We ran HSE06+D3 on C14H10N4O4 (#2) (external pressure of 0.5 GPa) and found that its longest N bond length in the first coordination shell is 1.334 angstrom and its relative volume variation is -3.973 %.